Calculated properties

crystal; symmetry; case; functional; remark; result
NbWTe4; P-6m2, hexagonal; ε_biax = -3% in the (0001) plane, all other strains zero; rev-vdW-DF2; -; "DOS within ~0.2 eV of EF 0.694 states/eV per atom; ΔE vs. the undeformed cell 24.05 meV per atom; average in-plane stress (tensile positive) -4.791 GPa"
ordered Ta0.5Nb0.5Co3; P4/mmm, tetragonal; under uniaxial strain of +2% in the [100] direction, other dimensions fixed; DFT (PBEsol); -; "DOS within ~0.2 eV of EF 1.038 states/eV per atom; ΔE vs. the undeformed cell 5.536 meV per atom; uniaxial normal stress (compression negative) 7.793 GPa"
SrFe2As2; I4/mmm, tetragonal; -; WC; doubtful; DOS within ~0.2 eV of EF 0.626 states/eV per atom
CeTe3; -; atomically thin sheet, +2% in-plane biaxial strain; WC; doubtful; "DOS within ~0.2 eV of EF 1.476 states/eV per atom; electron spin polarization in an energy window around EF 78.77 %"
SnPtSe4; P-3m1, trigonal; (0001)-plane biaxial strain: +1.5%; rev-vdW-DF2; -; DOS within ~0.2 eV of EF 0.220 states/eV per atom
WMoCSi; P3m1; -; DFT (PBE); -; "DOS within ~0.2 eV of EF 0.349 states/eV per atom; mean Fermi speed 4.286 10⁵ m/s; G_Hill 159.4 GPa; Young's modulus (Voigt–Reuss–Hill average) 399.7 GPa; elastic stiffness c11 419.1 GPa; elastic stiffness c12 172.3 GPa"
NbSTe; R3m, rhombohedral; -; DFT (PBE); -; "DOS within ~0.2 eV of EF 1.051 states/eV per atom; mean Fermi speed 2.080 10⁵ m/s"
ZrNbO4; P-4m2; -; DFT (PBEsol); -; DOS within ~0.2 eV of EF 0.633 states/eV per atom
PbSi3C2Ge2; Cm, monoclinic; -; RPBE; -; DOS within ~0.2 eV of EF 0.237 states/eV per atom
L12 PdNi3; Pm-3m; -; DFT (PBE); -; "DOS within ~0.2 eV of EF 1.686 states/eV per atom; mean Fermi speed 2.522 10⁵ m/s; electron spin polarization in an energy window around EF -79.00 %; G_Hill 82.34 GPa; Young's modulus (Voigt–Reuss–Hill average) 215.1 GPa; elastic stiffness c11 256.2 GPa"
InGaAsSb; R3m, rhombohedral; using the InGaPSb cell parameters; revTPSS; -; DOS within ~0.2 eV of EF 0.096 states/eV per atom
B2 NiGa; Pm-3m; -1% biaxial strain in the (110) plane; revTPSS; -; "DOS within ~0.2 eV of EF 0.412 states/eV per atom; mean Fermi speed 7.481 10⁵ m/s; ΔE vs. the undeformed cell 2.516 meV per atom; average in-plane stress (tensile positive) -3.267 GPa"
HgPbO3; R32, rhombohedral; using the HgGeO3 cell parameters; r2SCAN meta-GGA; doubtful; DOS within ~0.2 eV of EF 0.066 states/eV per atom
LaZn3Si2; P6/mmm; -; RPBE; -; DOS within ~0.2 eV of EF 0.452 states/eV per atom
Sr2RuSnO6; P4/mmm; -; rVV10; -; "DOS within ~0.2 eV of EF 0.288 states/eV per atom; electron spin polarization in an energy window around EF -71.38 %; largest single-site spin moment (m_max) 1.417 μ_B"
Rh4Ti3Al; Im-3m, cubic; -; DFT (PBEsol); -; DOS within ~0.2 eV of EF 1.192 states/eV per atom
CrNbCSi; R3m, rhombohedral; -; DFT (PBEsol); -; "DOS within ~0.2 eV of EF 0.910 states/eV per atom; mean Fermi speed 2.634 10⁵ m/s; electron spin polarization in an energy window around EF -11.98 %; largest single-site spin moment (m_max) 0.350 μ_B"
Cr4GaAlC2; P-6m2, hexagonal; -; DFT-LDA; -; DOS within ~0.2 eV of EF 0.752 states/eV per atom
ordered Si0.5Ge0.5; Iba2, orthorhombic; -; DFT-LDA; -; DOS within ~0.2 eV of EF 0.186 states/eV per atom
SiIn; I-4m2, tetragonal; -; revTPSS; -; "DOS within ~0.2 eV of EF 0.469 states/eV per atom; mean Fermi speed 10.45 10⁵ m/s"
In2GaSb3; P3m1, trigonal; ε_biax = +3% in the (0001) plane, all other strains zero; DFT-LDA; doubtful; DOS within ~0.2 eV of EF 0.044 states/eV per atom
Li2AgSn2; I41/amd, tetragonal; -; PBEsol+D3; -; DOS within ~0.2 eV of EF 0.245 states/eV per atom
Ca2CuSbO4; P4/mmm, tetragonal; at p = 10 GPa; DFT-LDA; -; DOS within ~0.2 eV of EF 0.186 states/eV per atom
CdSiAs2; R3m; -; SCAN; -; DOS within ~0.2 eV of EF 0.254 states/eV per atom